{"compound": "TlPmMgBr6", "space_group": "P-31c", "method": "r2SCAN+rVV10", "electron density-of-states effective mass [m0]": 1.2, "effective density of states at the conduction band edge at 300 K [cm^-3]": 3.1e+19, "energy separation to the next conduction band [eV]": 0.03, "hole eff. mass [m0]": 0.86, "m_h* (DOS) [m0]": 0.81, "effective density of states for holes at T = 300 K [cm^-3]": 1.8e+19}
{"compound": "barium metaniobate (BaNb2O6)", "space_group": "Pmma, orthorhombic", "method": "DFT (r2SCAN)", "electron density-of-states effective mass [m0]": 2.0, "effective density of states at the conduction band edge at 300 K [cm^-3]": 7.1e+19, "energy separation to the next conduction band [eV]": 0.00, "hole eff. mass [m0]": 3.3, "m_h* (DOS) [m0]": 5.3, "effective density of states for holes at T = 300 K [cm^-3]": 3.1e+20}
{"compound": "LiCuP2O6", "space_group": "C2/c, monoclinic", "method": "DFT (r2SCAN)", "electron density-of-states effective mass [m0]": 0.71, "effective density of states at the conduction band edge at 300 K [cm^-3]": 1.5e+19, "energy separation to the next conduction band [eV]": 2.22, "hole eff. mass [m0]": 5.1, "m_h* (DOS) [m0]": 4.3, "effective density of states for holes at T = 300 K [cm^-3]": 2.3e+20}
{"compound": "K3Ni2O4", "space_group": "P21/m", "method": "r2SCAN+U", "electron density-of-states effective mass [m0]": 8.6, "effective density of states at the conduction band edge at 300 K [cm^-3]": 6.4e+20, "ΔE to next CB (same spin) [eV]": 0.00, "separation between the spin-up and spin-down conduction band minima [eV]": 0.60, "hole eff. mass [m0]": 5.1, "m_h* (DOS) [m0]": 6.7}
{"compound": "PbHBrF2", "space_group": "P21/m", "method": "DFT (r2SCAN)", "electron density-of-states effective mass [m0]": 1.1, "effective density of states at the conduction band edge at 300 K [cm^-3]": 2.9e+19, "energy separation to the next conduction band [eV]": 0.80, "hole eff. mass [m0]": 0.85, "m_h* (DOS) [m0]": 8.8, "effective density of states for holes at T = 300 K [cm^-3]": 6.5e+20}
{"compound": "C15H15O2RuS", "space_group": "P-1, triclinic", "method": "r2SCAN+rVV10", "electron density-of-states effective mass [m0]": 11, "effective density of states at the conduction band edge at 300 K [cm^-3]": 8.8e+20, "energy separation to the next conduction band [eV]": 0.44, "hole eff. mass [m0]": 4.5, "m_h* (DOS) [m0]": 5.2, "effective density of states for holes at T = 300 K [cm^-3]": 3e+20}
{"compound": "KSn2(PO4)3", "space_group": "R-3c, rhombohedral", "method": "DFT (r2SCAN)", "electron density-of-states effective mass [m0]": 0.44, "effective density of states at the conduction band edge at 300 K [cm^-3]": 7.2e+18, "energy separation to the next conduction band [eV]": 0.81, "hole eff. mass [m0]": 2.6, "m_h* (DOS) [m0]": 2.7, "effective density of states for holes at T = 300 K [cm^-3]": 1.1e+20}
{"compound": "CuPS3", "space_group": "C2/m, monoclinic", "method": "DFT (r2SCAN)", "electron density-of-states effective mass [m0]": 1.0, "effective density of states at the conduction band edge at 300 K [cm^-3]": 2.6e+19, "energy separation to the next conduction band [eV]": 1.04, "hole eff. mass [m0]": 2.0, "m_h* (DOS) [m0]": 3.2, "effective density of states for holes at T = 300 K [cm^-3]": 1.5e+20}